full-Heusler MnCo2Al | DFT (r2SCAN) (remark: without LO-TO splitting) | highest Γ-point phonon frequency: 356 cm^-1